Calculated properties

formula & space group & case & method & result \\
\hline
cubic F2Hg & - & In dopant on a Hg site (In_Hg), 1 in every 16 substituted & DFT (r2SCAN) & lattice constant a 5.542 Å; mean distance from the doped site to its 8 nearest neighbours 2.220 Å; change in volume per atom -0.267 % \\
CaFeGe2Mn & I-4m2 & - & DFT (r2SCAN) & lattice constant a 4.055 Å; lattice constant c 10.93 Å \\
Al5W & P6322 & Re dopant on a W site (Re_W), 1 in every 6 substituted & DFT (r2SCAN) & lattice constant a 4.864 Å; lattice constant c 8.805 Å; mean distance from the doped site to its 12 nearest neighbours 2.762 Å; change in volume per atom -0.501 % \\
AuCo2Cu3Sn6 & P312 & - & DFT (PBEsol) & lattice constant a 7.040 Å; lattice constant c 5.107 Å \\